According to DFT (r2SCAN), Sc5Rh4In [P4/mmm] has a Sc 3d PDOS per atom integrated over occupied states of 1.8, a barycentre of the filled part of the Sc 3d band referenced to the Fermi energy of -2.57 eV, a Rh 4d PDOS per atom integrated over occupied states of 8.4, a barycentre of the filled part of the Rh 4d band referenced to the Fermi energy of -2.96 eV, an In 5s PDOS per atom integrated over occupied states of 1.2 and a barycentre of the filled part of the In 5s band referenced to the Fermi energy of -6.04 eV. At the DFT (r2SCAN) level, MgTiIr4Zn2 [P4/mmm] shows an absorption cross section per particle volume (C_abs/V) for a small sphere immersed in water, 400 to 700 nm of 11 μm²/μm³ and an absorption cross section per particle volume (C_abs/V) for a small sphere immersed in water, 700 to 1350 nm of 6.6 μm²/μm³. According to r2SCAN+rVV10, Y6AgSe4 [Cmcm] has a ρλ along the worst axis of 36.7 ×10⁻¹⁶ Ω m². At the DFT (r2SCAN) level, Y2Ru3Ga [P63/mmc] shows an Y magnetic moment of -0.12 μB, a Ru magnetic moment of 0.88 μB and a Ga magnetic moment of -0.03 μB. According to DFT (r2SCAN), YZrZn4 [Pmmm] has a modulus of elasticity in shear of 57.2 GPa, a Young modulus of 142 GPa, a Poisson ratio of 0.24, a theoretical density of 6.67 g/cm³, a bulk modulus −V(∂P/∂V) of 90.1 GPa and a universal anisotropy of 0.43. At the r2SCAN+U level, FeInAlF6 [C2] shows a B/G ratio of 4.13, a compressional wave velocity of 3.90 km/s, a transverse sound velocity of 1.67 km/s, a Debye sound velocity vD of 1.89 km/s, a TD of 224 K and an amorphous limit of the lattice thermal conductivity of 0.64 W/mK. According to DFT (r2SCAN), LiTlTiF6 [P312] has an energy above the ground-state hull of 16 meV per atom, an E_coh per atom of 4.75 eV/atom, a theoretical density of 4.37 g/cm³ and a SOC-corrected formation energy of -3.215 eV/atom. At the r2SCAN+U level, Ba3NiRuSbO9 [P-3m1] shows a modulus of elasticity in shear of 58.6 GPa, a Young modulus of 151 GPa, a Poisson ratio of 0.29, a theoretical density of 6.66 g/cm³, a bulk modulus −V(∂P/∂V) of 120 GPa and a universal anisotropy of 0.26. According to DFT (r2SCAN), PtCu2Au [Fm-3m] has a Fermi-level density of states g(EF) in the presence of SOC of 0.32 per eV per atom. According to r2SCAN+U+rVV10, RbTiSn2Cl8 [P-1] has a depth of the other spin channel's band edge below the valence band maximum of 0.89 eV and a spin splitting between the conduction band edges of 0.45 eV. At the DFT (r2SCAN) level, Ba2AuAl2 [C2/c] (remark: metallic, and in good metals electrons carry most of the heat) shows a B/G ratio of 2.36, a compressional wave velocity of 2.96 km/s, a transverse sound velocity of 1.54 km/s, a Debye sound velocity vD of 1.72 km/s, a TD of 163 K and an amorphous limit of the lattice thermal conductivity of 0.34 W/mK. At the r2SCAN+rVV10 level, C12H14I2N2O8 [P-1] shows a N 2p PDOS per atom integrated over occupied states of 3.1, an occupied N 2p band centre relative to the VBM of -5.73 eV, an I 5p PDOS per atom integrated over occupied states of 1.6 and an occupied I 5p band centre relative to the VBM of -4.41 eV. According to DFT (r2SCAN), RhPt7Bi2Sb2 [I4/mmm] has a shortest Pt–Sb bond length of 2.60 Å, a shortest Pt–Bi bond length of 2.78 Å, a minimum Pt–Pt interatomic distance of 2.80 Å and a shortest Rh–Pt bond length of 2.80 Å. According to DFT (r2SCAN), Sc4Ir2Cu3 [P-3m1] has a L* of 76, a CIELAB a* (+ red, − green) of 2, a color parameter b* of 7 and a C* (CIELAB color) of 7. At the r2SCAN+U level, TiNb3(PO4)6 [P1] shows a depth of the other spin channel's band edge below the valence band maximum of 3.05 eV and a spin splitting between the conduction band edges of 0.03 eV. At the DFT (r2SCAN) level, Sr3ScTi2O9 [P-3m1] shows an ε2 at 0.5 eV excluding the intraband (Drude) term of 3.9, an ε2 at 0.75 eV excluding the intraband (Drude) term of 1.1, an ε2 at 1 eV excluding the intraband (Drude) term of 0.41, an ε2 at 1.25 eV excluding the intraband (Drude) term of 0.11, an ε2 at 1.5 eV excluding the intraband (Drude) term of 0.02 and an ε2 at 2 eV excluding the intraband (Drude) term of 0.01.